Calculations on La₃Co₂Ge₄ (space group C2/m, monoclinic) with DFT (r2SCAN) yield a density of states within about 0.2 eV of the Fermi level of 0.503 states/eV per atom.

With hybrid DFT (HSE06), we obtain for the Ba₄SrZn₅(110) surface (space group P4/mmm, tetragonal) (8.4 Å film) a density of states within about 0.2 eV of the Fermi level of 0.752 states/eV per atom.

Calculations on the CoPdNi₂(112̄0) surface (space group P6̄m2, hexagonal) (3.8 Å film) with vdW-DF-C09 yield a density of states within about 0.2 eV of the Fermi level of 1.400 states/eV per atom, a spin polarisation near the Fermi level of -75.65 % and a largest spin moment on one atom of 1.972 μB.

Calculations on the V₄Cr₅(110) surface (space group I4/mmm, tetragonal) (12.2 Å film) with DFT (LDA) yield a density of states within about 0.2 eV of the Fermi level of 0.920 states/eV per atom.

Calculations on the Cr₂Al₃(001) surface (space group P4₁32, cubic) (9.7 Å film) with DFT-PBEsol (remark: doubtful) yield a density of states within about 0.2 eV of the Fermi level of 0.764 states/eV per atom, a spin polarisation near the Fermi level of 5.18 % and a largest spin moment on one atom of 1.846 μB.

With vdW-DF2, we obtain for the Ru₂Ir₃Co₂(100) surface (space group C2/m, monoclinic) (4.3 Å film) a density of states within about 0.2 eV of the Fermi level of 1.590 states/eV per atom, a spin polarisation near the Fermi level of -16.29 % and a largest spin moment on one atom of 1.732 μB.

With r2SCAN+SOC, we obtain for the Sc₂Pd₂Ag(100) surface (space group P4/mbm, tetragonal) (11.0 Å film) (remark: doubtful) a density of states within about 0.2 eV of the Fermi level of 0.651 states/eV per atom.

With hybrid DFT (HSE06), we obtain for the MgRuIn₂(110) surface (space group Cmcm, orthorhombic) (9.7 Å film) a density of states within about 0.2 eV of the Fermi level of 0.477 states/eV per atom.

With hybrid DFT (HSE06), we obtain for the hexagonal Cr₂N(101̄0) surface (4.1 Å film) a density of states within about 0.2 eV of the Fermi level of 0.666 states/eV per atom.

With hybrid DFT (HSE06), we obtain for the La₄Ir₂Rh(001) surface (space group C2/m, monoclinic) (12.6 Å film) a density of states within about 0.2 eV of the Fermi level of 0.471 states/eV per atom.

Calculations on a (111) surface slab of Rh₃Ga (about 13 Å thick, with In for the outermost Ga) with DFT (r2SCAN) yield a density of states within about 0.2 eV of the Fermi level of 1.138 states/eV per atom.

Calculations on the (110) surface of Pd5Zn4Al (space group P4/mmm) (4.4 Å film) with DFT (r2SCAN) yield a density of states within about 0.2 eV of the Fermi level of 0.421 states/eV per atom.

Calculations on IrRh₈ (space group I4/mmm, tetragonal) with hybrid DFT (HSE06) yield a density of states within about 0.2 eV of the Fermi level of 0.901 states/eV per atom.

Calculations on the KCeSe₄(100) surface (space group P4/nbm, tetragonal) (9.4 Å film) with DFT-PBEsol (remark: doubtful) yield a density of states within about 0.2 eV of the Fermi level of 1.397 states/eV per atom.

Calculations on the AgAl₇(112̄0) surface (space group R3̄m, rhombohedral) (7.2 Å film) with DFT (LDA) yield a density of states within about 0.2 eV of the Fermi level of 0.387 states/eV per atom.

With DFT-PBEsol, we obtain for the (100) surface of Co5NiAl6 (space group P2/m) (6.0 Å film) a density of states within about 0.2 eV of the Fermi level of 0.680 states/eV per atom.

Calculations on the BaCa₂Sn(001) surface (space group Cmcm, orthorhombic) (9.0 Å film) with hybrid DFT (HSE06) yield a density of states within about 0.2 eV of the Fermi level of 0.938 states/eV per atom.

With optB86b-vdW, we obtain for the RuCrO₄(010) surface (space group Cmmm, orthorhombic) (9.6 Å film) (remark: doubtful) a density of states within about 0.2 eV of the Fermi level of 0.653 states/eV per atom, a spin polarisation near the Fermi level of 24.08 % and a largest spin moment on one atom of 2.148 μB.

With DFT (r2SCAN), we obtain for the CaZn₂Al₂(110) surface (space group P4/nmm, tetragonal) (8.3 Å film) (remark: doubtful) a density of states within about 0.2 eV of the Fermi level of 0.429 states/eV per atom.

With DFT (r2SCAN), we obtain for the MgSc₃Au₂(101) surface (space group P4/mmm, tetragonal) (13.0 Å film) a density of states within about 0.2 eV of the Fermi level of 0.879 states/eV per atom.

With TASK, we obtain for the Ta₂Nb(100) surface (space group I4/mmm, tetragonal) (11.5 Å film) a density of states within about 0.2 eV of the Fermi level of 0.949 states/eV per atom.

Calculations on the BaPt₄Si₄(100) surface (space group I4/m, tetragonal) (16.9 Å film) with optPBE-vdW yield a density of states within about 0.2 eV of the Fermi level of 0.345 states/eV per atom.

With DFT (r2SCAN), we obtain for the (001) surface of Pd2Ni (space group Immm) (12.2 Å film) a density of states within about 0.2 eV of the Fermi level of 1.079 states/eV per atom, a spin polarisation near the Fermi level of -76.54 % and a largest spin moment on one atom of 1.117 μB.

Calculations on the (110) surface of CoPtSi (space group F-43m) (5.8 Å film) with DFT-PBEsol yield a density of states within about 0.2 eV of the Fermi level of 0.879 states/eV per atom, a spin polarisation near the Fermi level of -61.30 % and a largest spin moment on one atom of 0.998 μB.

With DFT (r2SCAN), we obtain for the TiPt₂(010) surface (space group Immm, orthorhombic) (7.5 Å film) a density of states within about 0.2 eV of the Fermi level of 1.031 states/eV per atom.

With DFT-PBEsol, we obtain for the Au₈Zn₂Sn(100) surface (space group C2/m, monoclinic) (14.1 Å film) a density of states within about 0.2 eV of the Fermi level of 0.291 states/eV per atom.

Calculations on the (100) surface of Y3Rh (space group Pnma) (10.6 Å film) with DFT (r2SCAN) yield a density of states within about 0.2 eV of the Fermi level of 1.366 states/eV per atom.

With vdW-DF3-opt2, we obtain for rock salt RuH a density of states within about 0.2 eV of the Fermi level of 0.580 states/eV per atom and a mean Fermi velocity of 5.987 10⁵ m/s.

Calculations on a 2D form of Ta₂CSb₂ (space group R3̄m, rhombohedral) (2 layers) with r2SCAN+D3(BJ) yield a density of states within about 0.2 eV of the Fermi level of 0.403 states/eV per atom.

With hybrid DFT (HSE06), we obtain for the HfGaAl(100) surface (space group P4/nmm, tetragonal) (3.8 Å film) (remark: doubtful) a density of states within about 0.2 eV of the Fermi level of 0.649 states/eV per atom.

With r2SCAN+rVV10, we obtain for the CaY₂Ru(110) surface (space group P4/mmm, tetragonal) (12.0 Å film) (remark: doubtful) a density of states within about 0.2 eV of the Fermi level of 0.878 states/eV per atom.

With DFT (LDA), we obtain for the (001) surface of CoSe2 (space group Fd-3m) (7.2 Å film) a density of states within about 0.2 eV of the Fermi level of 0.924 states/eV per atom.